* diamond cubic elemental silicon [#227], Ta$_\text{Si}$, charge 0, spin 1/2, about D2d symmetry, nucleus: Si with 4 Si at 2.35 to 2.36 Å, 5.98 Å from the atom with the most spin, mean of 8 alike: PBEsol on HSE06 geometries (remark: the isotropic part lacks core polarization) ²⁹Si isotropic hyperfine coupling constant -0.36 MHz, A$_{dip}$(²⁹Si) (A∥ = A$_{iso}$ + 2A_dip) -0.42 MHz
* As-doped 2H-WSe$_{2}$ (P63/mmc, 6.25% of Se sites substituted, 2.0×10²¹ cm⁻³), bulk layered structure, periodically repeated neutral impurities, r2SCAN+rVV10 lattice of the pure host, spin-orbit coupling not included: HSE06 on r2SCAN+rVV10 geometries (remark: this method missed its lab check; the sampled k-points may miss some valleys) free-hole optical mass m$_{opt}$ 0.772 m₀, unscreened plasma frequency 1.90 eV